First-principles data

With rev-vdW-DF2, we obtain for O<sub>2</sub>* dissociation to 2 O* on CH<sub>2</sub>CHCH<sub>2</sub>/Ir(111) at a coverage of 1.9 CH<sub>2</sub>CHCH<sub>2</sub>/nm² (1.03 nm² surface supercell) a TS bond distance of the cleaving O–O bond of 1.68 Å, an imaginary frequency of the transition state (magnitude, rigid slab) of 367 1/cm, a q<sub>ads</sub>(TS), net Bader charge of -0.94 e and a ZPE difference between transition state and initial state of -0.03 eV. Calculations on interstitial H in amorphous In-Zn oxide (In:Zn = 1:1) (162-atom sample no. 5) with r²SCAN (remark: a learned potential made the glass; not checked against measurements; the RPA puts such levels lower in energy; the trap may ionise in a larger cell) yield an E<sub>C</sub> − ε(+1/-1) with each charge state at its lowest-energy site of -1.04 eV. With PBEsol on r2SCAN geometries, we obtain for Co substituting for Ag at the unstable stacking fault for 1/6[11-2] slip on (111) in silver (Ag) in Fm-3m (remark: not checked against measurements) an E<sub>seg</sub> at the site nearest the fault plane, negative for binding of 0.049 eV and an E<sub>seg</sub> at the most stable site near the fault, negative for binding of 0.002 eV. Calculations on CdHg<sub>2</sub> in I4/mmm (r2SCAN-relaxed structure) with PBEsol (remark: the lattice has imaginary phonons at 295 K in one or more functionals) yield a mean Fermi velocity v<sub>F</sub> of 13.9 ×10⁵ m/s.